{"formula": "TaTe₂", "sg": "P6₃mc", "case": "gap: HSE06, wavelength: 326, period: 89, width: 27, height: 134", "xc": "r2SCAN, with independent particles", "index of refraction of the film at 326 nm": 3.85, "extinction coefficient k of the film at 326 nm": 2.20}